DFT results

compound  symmetry  case  functional  result  experiment
HfMn2Co4Si  P4/mmm  -  phonons alone in PBEsol, with the spins held in order, at 300 K  phonon-limited resistivity at 300 K 29.56 μΩ cm  -
HfSi2 (hafnium disilicide)  Fddd, no. 70  spin-orbit: if heavy  the Boltzmann equation for a metal (on r²SCAN's electron-phonon coupling, with PBEsol's spin-orbit correction)  phonon-limited resistivity at 300 K 11.91 μΩ cm; phonon-limited resistivity at 300 K along the best direction in r2SCAN, with any correction for spin-orbit coupling 10.66 μΩ cm; ratio of the highest to the lowest resistivity by direction in r2SCAN, with any correction for spin-orbit coupling 1.20; mean free path of electrons at 300 K in r2SCAN, with any correction for spin-orbit coupling 11.6 nm; Drude lifetime of the electrons at 300 K in r2SCAN, with any correction for spin-orbit coupling 12.1 fs; resistivity at 300 K of a square wire 8 nm wide in r2SCAN, with any correction for spin-orbit coupling 22.0 μΩ cm  HfSi2 (Cmcm): resistivity 62 μΩ cm (bulk material, depends strongly on preparation)